Computed values

Crystal & Space group & Method & Remark & Result \\
\hline
LiYbSe$_{2}$ & #194 & HSE06 hybrid DFT & - & sizes of the largest moments within atomic spheres (Yb) 0.95 μB \\
Sm3Fe5O12 & Ia-3d & HSE06 hybrid DFT & 4f moments left out & sizes of the largest moments within atomic spheres (Fe) 4.03 μB \\